Computed values

Sb$_{2}$O$_{3}$ (antimony(III) oxide) (Pmmn) / r2SCAN+rVV10 (remark: doubtful: it includes the strain energy of another functional's geometry) / energy relative to the Pccn phase: 205.0 meV atom⁻¹